First-principles data

trigonal CuNiBa6 (P-31c)
functional: r2SCAN+rVV10
average DOS within approximately ±0.4 eV of the Fermi level: 0.926 states/eV per atom

monoclinic Sn8Ni7 (P2/m), neutral Ni vacancy defect (Vac_{Ni}) (site 1 of 5), 30-atom cell
functional: r2SCAN
average DOS within approximately ±0.4 eV of the Fermi level: 0.404 states/eV per atom